{"compound": "YbMn2Sn2", "space_group": "I4/mmm", "method": "DFT-PBEsol", "remark": "not the ground state", "density ρ [g cm⁻³]": 8.592, "mean nearest-neighbour distance [Å]": 2.708, "a [Å]": 4.095, "unit-cell parameter c [Å]": 11.99, "mean distance between the tin site and the 5 closest atoms [Å]": 2.635}
{"compound": "YRu3AlBi", "space_group": "P-6m2", "method": "DFT-PBEsol", "ΔH_f [eV/atom]": -0.06}
{"compound": "Y3Ni3Zn2N2", "space_group": "R-3m", "method": "PET-OMat-S (machine-learned potential)", "lowest zone-centre optic mode frequency (negative when imaginary) [1/cm]": -58.82}
{"compound": "HfSc2Ga4", "space_group": "Immm", "method": "SevenNet-0 (machine-learned potential)", "remark": "without LO-TO splitting", "highest Γ-point phonon frequency [1/cm]": 257}
{"compound": "K2AgAuS2", "space_group": "P-6m2", "method": "r2SCAN+D3(BJ)-ATM", "average volume per atom [Å³ per atom]": 24.2}
{"compound": "RuF2Cl2", "space_group": "Cmmm", "method": "MS-PBEl", "remark": "not the ground state", "magnetization M [μB per atom]": 0.40}
{"compound": "Lu3Si5N9O", "space_group": "Pbcm", "method": "DFT-PBEsol", "static k value": 17.9}
{"compound": "Ba2Zn2As2O", "space_group": "I4/mmm", "method": "MS-PBEl", "remark": "doubtful: it includes the strain energy of another functional's geometry", "ΔH_f [eV/atom]": -0.92}